Computed values

## β-Si₃N₄(0001) with NH₂ at 6.0 × 10¹⁴ cm⁻² and NH at 6.0 × 10¹⁴ cm⁻², reaction N-SiH3* + NH2 → N-SiH2* + NH3 (hydrogen abstraction by a radical; following N-H* + SiH3(NiPr2) → N-SiH3* + HNiPr2; the grafted Si is bonded to one NH of the surface), slab area 1.50 nm² per cell
HSE06-D3(BJ)//r²SCAN+rVV10 with a CCSD(T) cluster correction results
remark: not checked against measurements; no other adsorption site was searched
reactant adsorption energy (negative if bound): -0.08 eV

## Rh (metallic rhodium) (Fm3̄m, cubic), close-packed step with a triangular microfacet (type B) between (111) terraces, non-reconstructed, one atomic layer in height
LDA on rescaled PBEsol geometries results
remark: not checked against measurements; not resolved from the numerical error
step interaction parameter A (E_int/L = A/w² for step length L and terrace width w): 194 meV Å

## reaction Ru(Me-amd)2(CO)2* → Ru(CH3NC(CH3)NCH2)(Me-amd)(CO)2* + H* on Ru(10-15), Me-amd: N,N'-dimethylacetamidinate
harmonic transition-state theory on RPBE//rev-vdW-DF2 results
remark: DFT didn't follow the whole path
log10(k_f/s⁻¹) at 200 °C: 5.2
log10(k_f/s⁻¹) at 300 °C: 6.6
log10(k_f/s⁻¹) at 400 °C: 7.7
log10 of the reverse reaction rate per site in s⁻¹ at unit coverages and 300 °C: 3.0
reactive sticking coefficient at 300 °C (log10): -2.1

## O vacancy in a stack of amorphous SiO₂ sandwiched between Ru(0001) electrodes, with an excess of 1.1 O per nm², in a-SiO₂, 8.3 Å from the outermost atomic plane of the electrode at interface 1, coordinated by 2 Si, 10.5×10¹³ cm⁻²
DFT-r2SCAN results
remark: one site in one model
equilibrium defect charge state at the electrode's Fermi level: 0.00 e
number of electrons transferred from the defect to the electrode (Bader): 0.00
shortest cross-vacancy Si-Si distance: 2.35 Å

## monoclinic ZrO₂ (P21/c) with compensating vacancies on 1.56% of the O sites and 6.25 cat.% Al successively filling adjacent cation planes perpendicular to the b axis of the polar phase, no applied stress or strain, modeled with a Zr₃₀Al₂O₆₃ cell
r²SCAN+rVV10 results
remark: not checked against measurements
pseudocubic short-axis length: 5.124 Å
pseudocubic lattice parameter b_pc, with a_pc ≤ b_pc ≤ c_pc: 5.178 Å
largest pseudocubic lattice parameter: 5.324 Å

## gas-phase cleavage of the parent ion SnH₂F₂⁺ into the fragment ion SnHF₂⁺ and atomic H
ωB97M-V//ωB97X-D3(BJ) results
remark: not checked against measurements
dissociation energy D_0: 0.25 eV

## non-crystalline HfO₂ carrying 6.7 OH per nm² of surface, C atom (bonded to 3 H and Al, and to Hf of the surface) of intact adsorbed AlMe3, adsorbed at an areal density of 0.84/nm²
HSE06 ΔSCF on r²SCAN+rVV10 geometries results
remark: not checked against measurements; one small patch, and a learned potential made the glass; a bond of the surface opens
C 1s CLS (reference: C bonded to 3 H and Al in TMAl gas): -1.05 eV

## second intermediate in the aqueous cleavage of the Ti-N bond of Ti(OH)3-NH2 (a cluster model of the oxidised surface of a nitride of Ti) by H2O2 (keeping its O-O bond), 3 further explicit waters, etchant at 1 mol/L, a path on which the metal first binds the new group; at this point: with the bond whole and a new group other than water on the metal
B3LYP-D4/C-PCM results
Ti(central)–N(leaving) bond length: 2.217 Å

## wurtzite GaN with Sc on 41.7% of the cation sites, with the dopants confined to every second basal plane, stress-free, Ga28Sc20N48 cell
DFT-r2SCAN results
remark: not checked against measurements
√(C_33^D/ρ): 7.21 km s⁻¹

## a 4-atom W cluster on bare θ-TaN(0001), ending in Ta, unreacted with the surface
DFT-PBEsol results
remark: the same calculation in r2SCAN+rVV10 missed its lab check
energy of the heaped or upright form less the flat-lying form: 1.70 eV

## aniline adsorbed on amorphous SiO2 with 4.1 F per nm², 0.69 intact molecules per nm²
RPBE-D3//r²SCAN+rVV10 results
remark: not checked against measurements; one small patch, and a learned potential made the glass; the surface is metastable, as it has a lower form
binding energy to the surface (negative if bound): -0.61 eV

## breaking of the Zr-O bond in a cluster model of ZrO₂, Zr(OH)₃-OZr(OH)₃, by aqueous H₂O₂ along a pathway that preserves the latter's O-O bond, +3 explicit H₂O, c(etchant) = 1 mol/L, metal first coordinates the entering group, alternative to the most favorable path found
LC-ωPBE-D3(BJ)/SMD//B3LYP-D4 results
remark: this method missed its lab check; the metal has fewer neighbors than in many solids, so may react far more easily than its film; the metal may hold too few waters; ωB97M-V's barriers on metals are below measured ones; forms with a further bridge, which can be much lower, were left out
Gibbs energy of activation at 25 °C taken as the largest increase from the reactants or any preceding minimum: 69.6 kJ/mol

## NH₃-facilitated reaction of water with Si(OH)₃-F that breaks the Si–F bond in aqueous solution, plus 3 explicit H2O, etchant conc. 1 M, proceeding associatively
DLPNO-CCSD(T)/CBS//B3LYP-D4 plus ωB97M-V/SMD solvation results
remark: this method missed its lab check
ΔG_RC relative to isolated reactants (T = 25 °C): 18.8 kJ/mol
G_rel of the 1st TS (forming Si–O bond, 25 °C, zero at separated reactants): 42.6 kJ/mol
free energy of intermediate 1 (adduct) at 25 °C with respect to the separated reactants: 32.0 kJ/mol
relative Gibbs energy of TS2 (hydrogen transfer, 25 °C, separated reactants as zero): 37.5 kJ/mol
relative free energy at 25 °C of the adduct formed as the second intermediate, with the sum of the isolated reactants set to zero: 18.0 kJ/mol
Gibbs energy ΔG of the Si–F bond-breaking transition state TS3 at 25 °C referenced to infinitely separated reactants: 43.3 kJ/mol

## InGaZnO₄ quenched into the amorphous state at 270 K ps⁻¹, In atom (neighbours O at 2.05, 2.07, 2.17, 2.24 and 2.26 Å; nearest metal Ga at 3.11 Å; 2.27 Å from the defect) at an O vacancy (charge +2; the missing O was bonded to 3 In; nearest metals In at 2.3 Å, In at 2.5 Å, In at 2.7 Å, In at 3.2 Å and Ga at 3.5 Å)
LAK on r²SCAN geometries results
remark: such values missed their lab check, which had only other elements; a learned potential made the glass
indium-115 quadrupolar coupling C_Q: 317 MHz
EFG tensor asymmetry: 0.27

## a free-standing (110) film of 9 cation layers cut from rock salt (Fm-3m) MgO, bare
r²SCAN+rVV10 results
remark: not checked against measurements; the k-mesh can miss a band edge
mean ionization potential (IP) of the top and bottom surfaces: 4.86 eV
depth of the conduction band minimum below the vacuum level, averaged over both faces: 2.21 eV
calculated band gap (counting any surface states): 2.65 eV

## amorphous oxide of Ga and Zn in the atomic ratio 1:2, Zn atom (neighbours O at 1.91, 1.94, 2.03 and 2.03 Å; nearest metal Zn at 2.95 Å; 5.06 Å from the defect) at an O vacancy holding one H (charge 0; as H on metal; the missing O was bonded to 1 Ga and 2 Zn; nearest metals Zn at 1.4 Å, Zn at 2.0 Å, Ga at 2.6 Å, Ga at 3.2 Å and Zn at 3.5 Å)
LAK on r²SCAN geometries results
remark: not checked against measurements; a learned potential made the glass; the isotropic part lacks core polarization; this form is never the stable one in HSE06
isotropic ⁶⁷Zn hyperfine coupling constant: 10.1 MHz
zinc-67 principal hyperfine parameter A of smallest magnitude: 8.9 MHz
principal ⁶⁷Zn HFCC (middle in magnitude): 9.5 MHz
largest-magnitude principal value of the ⁶⁷Zn hyperfine tensor: 11.8 MHz

## Al–Y co-doped polar o-phase Hf₀.₅Zr₀.₅O₂ (Pca2_1) with Al on 6.25% and Y on 6.25% of cation sites, compensated by vacancies on 3.12% of O sites, 0 GPa, one Hf₁₄Zr₁₄Al₂Y₂O₆₂ quasirandom supercell, lowest of the unconstrained ferroelectric switching paths found, 32 formula units
HSE06 on r²SCAN+rVV10 geometries results
calculated band gap (at the transition state): 5.47 eV

## clean Si(111)-2×2 with adatoms, band of the antisymmetric deformation of CH3 bonded to Si (2 modes per cell) at the reacting site after the step SiH3CH3(g) → SiH2CH3* + H* (at an adatom and the nearest rest atom (bare Si and bare Si)), supercell cross-section 1.5 nm²
r²SCAN+rVV10 results
remark: the product may have lower forms
intensity-weighted centroid of the harmonic frequencies: 1438 cm^-1
harmonic wavenumber ν̃ of the deuterated analogue (D instead of H): 1038 cm^-1

## transition state of the gas-phase reaction CH3C(O)OH + Si(NH2)4 → NH3 + Si(NH2)3(OC(O)(CH3)), singlet path; second reactant: a molecular model of an amino group; surface modeled: silicon nitride
ωB97X-D3(BJ) results
interatomic distance R(Si-O) of the incipient bond: 2.47 Å
MBO(Si···O) for the bond being formed: 0.21

## C-face 4H-SiC(0001̄) with 1 ML of H in on-top sites, surface Si atom (bonded to 4 C; 0.6 Å below the surface's top heavy atom; one of 12 alike)
r²SCAN+rVV10 results
shortest Si–C bond length: 1.87 Å
longest Si-C bond distance: 1.89 Å

## clean α-Al₂O₃(0001), surface Al atom (bonded to 3 O, and to F of the adsorbate; 0.7 Å above the adsorbate-free surface's top heavy atom) beside reacted CF2 (split into CF (on Al and O) and F (on Al)), adsorbed at an areal density of 0.73/nm²
r²SCAN ΔSCF on r²SCAN+rVV10 geometries results
remark: its lab check passed, but had no case like this; its calibration, in a metal, may not carry over; other products may be lower
E_B(Al 2p3/2) (adsorbate-free surface E_vac = 0, calibrated to one experimental line): 79.04 eV

## substitutional Cu on the In site near the amorphous Al₂O₃/bixbyite In₂O₃(001) interface, 3.7 Å from interface 1, on the bixbyite In₂O₃ side
DFT-r2SCAN results
remark: one site in one model; shallow levels aren't counted
lowest-energy charge state when the Fermi level lies at the valence band edge of bixbyite In₂O₃: 0.00 e
stable charge state with the Fermi level at the conduction band minimum of bixbyite In₂O₃: -1 e

## gas-phase abstraction Pt(MeCp)(CH3)3 + Cl → Pt(MeCp)(CH2)(CH3)2 + HCl
PBE0-D3(BJ)//ωB97X-D3(BJ) results
remark: the same calculation in ωB97M-V missed its lab check on transition metals' reaction enthalpies
Δ_rH(298 K): -20.8 kJ/mol

## gaseous Ti(OtBu)3, name: tris(tert-butoxo)titanium
ωB97M-V//ωB97X-D3(BJ) results
Ti 3d contribution to the hole orbital after ionisation without geometry relaxation: 76 %
Ti 4s contribution to the hole orbital after ionisation without geometry relaxation: 17 %
hole-orbital weight outside the occupied free-atom shells (vertical ionization): 5 %
RMS radius of the orbital vacated by vertical ionization: 1.2 Å

## Nd-doped monoclinic ZrO₂ (P21/c) with Nd on 18.8% of cation sites and charge-compensating vacancies on 4.69% of O sites, stress-free, Zr₂₆Nd₆O₆₁ SQS supercell, one configuration
r²SCAN+rVV10 results
mean static relative permittivity at constant strain: 20.9
minimum principal value of the static relative permittivity tensor at fixed strain: 18.3
intermediate principal value of the clamped static dielectric tensor: 21.1
maximum principal value of the clamped static dielectric tensor (constant strain): 23.2

## Si at the Σ13 (510) symmetric tilt grain boundary about [001] in bcc Mo, 1 solute atom per 0.76 nm²
DFT-r2SCAN results
remark: this method missed its lab check
E_seg at the most favorable segregation site, relative to a substitutional site in bulk Mo (negative if bound): -1.05 eV

## wurtzite-type CoO(0001) surface with a bridging OH coverage of 5.7 nm⁻² (model of the native oxide of Co), tetrakis(ethylmethylamido)hafnium adsorbed, supercell area 1.40 nm², p_gas = 10 Pa
transition-state theory on optB88-vdW//r²SCAN+rVV10 results
remark: not checked against measurements; includes a rearrangement of the surface; this method nearly closes the oxide's gap
log10(equilibrium coverage) of the molecularly adsorbed species at 250 °C, as a fraction of sites and with reactions neglected: -0.1

## bare Co(0001) vs. methylated amorphous SiO₂ standing in for SiOCH, σ(Si-CH₃) = 2.8 nm⁻², σ(OH) = 1.4 nm⁻², initial uptake of bis(ethylcyclopentadienyl)ruthenium after the inhibitor aniline (100 Pa; a layer with a one-molecule gap in each cell wherever it stays), precursor partial pressure 10 Pa
transition-state theory on optB88-vdW//r²SCAN+rVV10 (no better than guessing on published processes) results
remark: r2SCAN+rVV10 missed its lab check on sticking probabilities; first steps on ideal surfaces, not a film's selectivity; one patch of a glass that a learned potential made; the limits are for a further step that takes 1 s or no time; the slab may have a lower form; this approach missed its lab check on selectivity; uptake on Co(0001) may be too high; uptake on SiOCH is rough
lower bound on log10 of the ratio of uptake rates, Co(0001) to SiOCH, at 150 °C: 14.4
upper bound for the uptake rate on Co(0001) relative to that on SiOCH, as log10, at 150 °C: 18.1

## vacant O site near the boundary between Al₂O₃ and GaN(0001), interface 1, GaN (0001) (Ga face)/amorphous Al₂O₃, d = 3.1 Å into the Al₂O₃, site bonded to 3 Al atoms
DFT-r2SCAN results
remark: one site in one model; shallow levels aren't counted; a lower structure may be missing
lowest-energy charge state with the Fermi level at the GaN valence band edge: 2 e
stable charge q at the GaN conduction-band edge Fermi level position: 0.00 e

## gas-phase reaction AlH2(CH2CHCH2) → AlH + CH3CHCH2
transition-state theory on PBE0-D3(BJ) with Lindemann falloff results
remark: the same calculation in ωB97M-V missed its lab check on main-group rates; the saddle lies below the separated products
log10(k_uni/s⁻¹) at 300 °C, 100 Pa N₂ buffer gas: 2.0

## aqueous reaction H2O + H10N6OSi4 (SMILES O[Si]12N[SiH]3N[SiH](N[SiH](N3)N1)N2) → H12N6O2Si4 (SMILES N[SiH]1N[SiH]2N[SiH](N1)N[Si](O)(O)N2), 1 molar in pure water, molecules treated as undissociated, explicit solvent omitted
r²SCAN-D4/SMD//B3LYP-D4 results
remark: checked against only a few measurements
reaction Gibbs energy Δ_rG at 25 °C: -95.3 kJ/mol

## the aqueous equilibrium [Ni(H2O)6]²⁺ + N2H4 ⇌ [Ni(N2H4)(H2O)5]²⁺ + H2O, ligand, in any protonation state: hydrazine
PBE0-D3(BJ)/SMD//B3LYP-D4 with 12 explicit outer waters results
remark: the same calculation in ωB97M-V/SMD missed its lab check; the method's mean absolute error on like measurements is 2.2 log units
log₁₀ K_bind (25 °C): 4.7